PBEsol on HSE06 geometries gives the F-Al pair (F_O–Al_Si) in quartz (silica) (space group No. 154) (charge -1, spin 1/2, about C1 symmetry, nucleus: Si with 3 O at 1.63 to 1.65 Å, with the most spin) (remark: this charge is never the stable one; the isotropic part lacks core polarization) an isotropic part of the ²⁹Si hyperfine tensor of -1166 MHz and an axial spin-dipolar term b of the ²⁹Si A-tensor (A∥ = a_iso + 2b) of -45.3 MHz.
r2SCAN+rVV10//rev-vdW-DF2 gives the elementary step OH* + * → H* + O* on Ru(10-15) with 8.9 O/nm² pre-adsorbed (slab area 1.35 × 10⁻¹⁴ cm² per cell) (remark: the same calculation in rev-vdW-DF2 missed its lab check on clean surfaces' barriers; the barrier may be too high, as the path starts above the reactants' lowest state; the layer rearranges into a higher form than its reference, and a lower one may exist; the search may have missed a lower arrangement of the layer) a transition-state energy relative to that on the clean surface, both referenced to the gas phase of 1.27 eV.
PBE0-D3(BJ)//ωB97X-D3(BJ) gives the gas-phase dissociation Zr(OEt)4 → Zr(OEt)3 + OEt (remark: not checked against measurements; a structure keeps a stray imaginary mode) a bond dissociation energy (BDE) at 0 K of 4.63 eV.
DFT-HSE06 predicts that Sb_Mo in free-standing monolayer 2H-MoSe2 (remark: not checked against measurements) has a formation energy when neutral (from solid Sb and bcc Mo) of 5.12 eV.
DD-PBE0 on HSE06 geometries gives In-site Fe in c-indium oxide (charge +2, spin 3/2, on the In site with 6 O at a mean 2.18 Å, about S6 symmetry, nucleus: In with 6 O at 2.13 to 2.23 Å, 6.35 Å from the atom with the most spin, mean of 6 alike) a quadrupolar coupling constant CQ of ¹¹⁵In of -105 MHz and a N↑ − N↓ in the atom's Voronoi cell of 0.000 electrons.
LC-ωPBE-D3(BJ)/SMD//B3LYP-D4 gives Si-Si scission by F⁻(aq) (Si model cluster: Si(SiH3)2(OH)-SiH3) (6 extra explicit H2O, [etchant] = 1 M, associative alternative to the lowest pathway found) (remark: this method missed its lab check) a ΔG‡(25 °C, largest rise from reactants or any earlier minimum) of 87.7 kJ mol⁻¹.
scalar-relativistic r2SCAN gives an isolated neutral Si–Sb atom pair (lowest of the calculated electronic states) an energy of the HOMO with the atoms 1.3 Å apart of -4.40 eV, an energy of the HOMO with the atoms 1.4 Å apart of -4.78 eV, an energy of the HOMO with the atoms 1.5 Å apart of -5.17 eV, an energy of the HOMO with the atoms 1.6 Å apart of -5.55 eV, an energy of the HOMO with the atoms 1.8 Å apart of -6.14 eV and an energy of the HOMO with the atoms 2 Å apart of -6.16 eV.
transition-state theory on r2SCAN+rVV10 gives one triplet O2 molecule in hydrogenated amorphous silicon nitride (SiN:H) with 20% H (modelled as Si44N62H26) (at one cell's bottleneck, in a ring of 9 Si and 9 N atoms, centred 1.79 Å from the nearest atom of the undisturbed glass, closest contact O to H 1.99 Å) (remark: not checked against measurements; the glass is a bond-switching model; the search can miss sites where the gas takes an electron or reacts; for the intact gas, which may also react with the glass; uncertain by an order of magnitude or more; a real film may be far more permeable) a common logarithm of that cell's permeation coefficient in mol/(m s Pa) for a dilute gas at 25 °C of -28.5, a common logarithm of that cell's permeation coefficient in mol/(m s Pa) for a dilute gas at 200 °C of -23.6 and a common logarithm of that cell's permeation coefficient in mol/(m s Pa) for a dilute gas at 400 °C of -21.1.
ωB97X-D3(BJ) gives gaseous SbCl2(OMe)⁻ (doublet, anion of: dichloro(methoxo)antimony) a q_Hirshfeld(Sb) of 0.24 e, a partial charge per Cl atom (Hirshfeld) of -0.47 e, a sum of Hirshfeld atomic charges over the OCH3 ligand of -0.31 e, a Hirshfeld atomic spin population of antimony of 0.81, an integrated spin density on each Cl atom (Hirshfeld partitioning) of 0.06 and a Hirshfeld spin density on the methoxy group of 0.06.
r2SCAN+rVV10 predicts that MoOCl4/NiAl(110), clean surface (molecular adsorption, coverage 1.08 nm⁻²) (remark: at best metastable, as a reacted form is lower in r2SCAN+rVV10) has a closest bonding distance of adsorbate Mo to surface Ni of 2.61 Å, a closest bonding distance of adsorbate Cl to surface Al of 2.25 Å, a closest bonding distance of adsorbate O to surface Al of 1.82 Å, a largest change in Mo-Cl bond length on adsorption of 0.390 Å and a largest change in Mo-O bond length on adsorption of 0.153 Å.
ωB97M-V//ωB97X-D3(BJ) predicts that the gas-phase dissociative ionization e⁻ + CH2NMe2 → CH3N(CH)CH3 + H⁺ + 2 e⁻ (parent molecule: dimethylaminomethyl radical) (remark: not checked against measurements) has a thermochemical threshold at 0 K of 16.42 eV.
r2SCAN molecular dynamics predicts that one impact of a neutral 30 eV Ar atom on graphite(0001) slab (incident along the normal, aimed at a point 0.1 Å from the highest C atom, on a line that passes 0.10 Å from C at the top and 1.36 Å from C at the top, slab at 0 K, depths below the host's highest atom, negative above it) (remark: one trajectory, not a mean) has a kinetic energy (KE) of the substrate atoms at a simulation time of 1.1 fs of 0.00 eV, a kinetic energy (KE) of the substrate atoms at a simulation time of 6.5 fs of 0.00 eV, a kinetic energy (KE) of the substrate atoms at a simulation time of 12 fs of 0.05 eV, a kinetic energy (KE) of the substrate atoms at a simulation time of 17.9 fs of 1.29 eV, a kinetic energy (KE) of the substrate atoms at a simulation time of 22.5 fs of 5.13 eV and a kinetic energy (KE) of the substrate atoms at a simulation time of 29.4 fs of 11.56 eV.
DFT-r2SCAN gives Hf-site Si in hafnium nitride (space group No. 225) a partial charge on silicon from Bader analysis of 2.75 e, a Si site moment, m(Si) of 0.0 μB, a defect relaxation volume of -5.3 Å³ and a minimum Si-N distance of 2.02 Å.
LAK on r2SCAN geometries predicts that an O atom (bonded to 2 Ga and 1 Zn at 1.85 to 1.95 Å) (the higher in coupling of 2 such) in a-InGaZnO4 (no defects, quench #8) (remark: such values missed their lab check; a learned potential made the glass) has a NQCC C_Q for ¹⁷O of 4.58 MHz.
DD-PBE0 on r2SCAN geometries gives an Ru atom inserted into amorphous HfSiO4 (charge -1, Fermi level at the gap centre, ⟨lowest-energy site⟩ averaged over the simulation cells) (remark: not checked against measurements; a learned potential made the glass) an incorporation energy relative to an isolated Ru atom of -0.30 eV.
r2SCAN+rVV10//rev-vdW-DF2 predicts that SiH2Br adsorbed on Mo(321) (remark: the same calculation in rev-vdW-DF2 missed its lab check) has a formation energy relative to SiH4(g), HBr(g) and H2(g) of -3.55 eV.
DFT-PBEsol predicts that monoclinic (P21/c) Hf0.5Zr0.5O2 with La on 6.25% and Ga on 6.25% of cation sites and compensating vacancies on 3.12% of O sites (zero pressure, one Hf14Zr14La2Ga2O62 SQS) (remark: not checked against measurements) has a one third of the trace of the optical dielectric tensor of 5.04.
r2SCAN+rVV10 predicts that Hf0.5Zr0.5O2 in the polar orthorhombic Pca2_1 structure with Gd replacing 12.5% and Ce replacing 6.25% of the cations, charge-balanced by vacancies on 3.12% of the O sites (zero pressure, one Hf13Zr13Gd4Ce2O62 SQS) (remark: not checked against measurements; the polar phase is strongly distorted; a more distorted form of the stress-free polar phase is lower) has a one third of the trace of the optical dielectric tensor of 4.91.
vdW-DF2 predicts that NMe3 adsorbed on bare TiN(100) (coverage 0.86 per nm², intact) has a closest bonding distance of adsorbate N to surface Ti of 2.58 Å.
ωB97M-V without VV10//ωB97X-D3(BJ) predicts that gaseous Mo(CO)6 (name: hexacarbonylmolybdenum) (remark: not checked against measurements) has an electronic contribution to the mean static polarizability of 21.0 Å³.
ωB97M-V/SMD//B3LYP-D4 with no outer waters gives the aqueous equilibrium [Ce(H2O)8]³⁺ + C2H4O7P2⁴⁻ ⇌ [Ce(C2H5O7P2)(OH)(H2O)5]⁻ + 2 H2O (ligand, in any protonation state: 1-hydroxyethane-1,1-diphosphonate) (remark: this method missed its lab check; the method's mean absolute error on like measurements is 8.1 log units) a lg K for complex formation at 25 °C of 27.2 and a standard molar Gibbs energy of reaction at 25 °C of -155.5 kJ mol⁻¹.
transition-state theory on r2SCAN+rVV10 predicts that HfCl4 adsorbed on a full inhibitor layer of butanethiol (bound by BuSH + OH* → C4H9S* + H2O; 3.0 per nm²), less one molecule per cell, on hydroxylated m-ZrO2(-111), bridging OH coverage 4.5 nm⁻² (supercell area 1.33 nm², p_gas = 10 Pa) (remark: not checked against measurements; with estimated vibrations) has a log₁₀ of the equilibrium fractional surface coverage of the undissociated molecule at 250 °C, reactions excluded of 0.0.
r2SCAN with HSE06 band edges + a hydrogenic model with r2SCAN's band mass predicts that O-site Cl in rhombohedral perovskite lanthanum aluminate (remark: r2SCAN misplaces the host's 4f levels; the host's gap may be too narrow; this method missed its lab check) has a trap level Et − Ev (+/0) of 5.30 eV and a donor ionization energy (+/0) of 0.01 eV.
DFT-r2SCAN predicts that wurtzite AlN with Y on 8.33% of the cation sites ((0001) film at +3% biaxial strain, one quasi-random Al44Y4N48 cell) (remark: not checked against measurements) has a piezoelectrically stiffened longitudinal sound velocity along the c axis of 9.61 km/s.
r2SCAN+rVV10//rev-vdW-DF2 gives the formation of Al(CH3CH(CH2)CH3)* and Cl* from Al(CH3CH(CH2)CH3)Cl* on the Al-terminated (110) facet of Al3Ti (remark: the same calculation in rev-vdW-DF2 missed its lab check; the top lies below the separated reactants or products) an ETS − EIS, with the adsorbed reactant as initial state of 0.24 eV.
ωB97M-V//ωB97X-D3(BJ) predicts that the gas-phase DI channel e⁻ + SnOF → 2e⁻ + SnO⁺ + F (remark: not checked against measurements) has a thermochemical threshold at 0 K of 12.56 eV.
r2SCAN-D4//ωB97X-D3(BJ) predicts that the reactant complex of the gas-phase reaction Hf(CH3O)3Cp + B(OH)(OSiH3)2 → Hf(OB(OSiH3)2)(CH3O)2Cp + CH3OH (singlet; second reactant: a molecular model of boron's hydroxyl; surface modeled: silica) (remark: not checked against measurements) has a H − H(separated reactants) at 298 K of -76.0 kJ mol⁻¹.
r2SCAN-D4//ωB97X-D3(BJ) gives the gas-phase protolysis SiH2Cl2 + CH3CH(CH3)OH → SiH2ClOCH(CH3)2 + HCl an enthalpy change of the reaction at 298 K of -16.1 kJ mol⁻¹.
PBEsol ΔSCF on r2SCAN+rVV10 geometries predicts that a C atom (in C8H10O2Ru; bonded to 2 H, C and Ru; one of 2 alike) of the adsorbed product of the step Ru(dmbd)(CO)3 → Ru(dmbd)(CO)2* + CO* (dmbd = 2,3-dimethylbutadiene) on clean Al(111) surface (surface coverage 0.91 nm⁻²) (remark: not checked against measurements; the product may have lower forms) has a core-level C 1s binding-energy shift (relative to C bonded to 2 H, C and Ru in gaseous Ru(dmbd)(CO)3, after adding the adsorbate-free surface's work function) of -1.56 eV.
HSE06 on r2SCAN+rVV10 geometries predicts that planar-constrained hexagonal h-AlN with 12.5% of the cations replaced by B and 12.5% by Y (zero pressure, one Al36B6Y6N48 SQS) (remark: not checked against measurements) has an energy relative to the wurtzite-type (B4) structure of 276.0 meV per formula unit.
transition-state theory on optB88-vdW//r2SCAN+rVV10 gives the reaction C6H18NSi2* + H2O → SiMe3(NHSiMe3) + OH* at a full inhibitor layer of hexamethyldisilazane (bound by SiMe3(NHSiMe3) → Si2C6H18N* + ½ H2; 2.0 per nm²) on clean W(110) surface (supercell area 1.48 nm², p_gas = 10 Pa) (remark: r2SCAN+rVV10 missed its lab check on layers' densities and losses; a higher saddle may lie on the way; includes a rearrangement of the surface; some of the layer's molecules broke further as it was packed) an Arrhenius activation energy referenced to the adsorbed state at 250 °C of 0.61 eV and a log10 of the rate constant from the adsorbed state in s⁻¹ at 250 °C of 9.5.
r2SCAN+rVV10//rev-vdW-DF2 predicts that the bond scission of adsorbed CH3N(CH2)NH2 that gives CH2N(CH2)NH2* and H* on copper (111) (remark: not checked against measurements) has a reaction energy at infinite separation of the adsorbed species of 0.44 eV.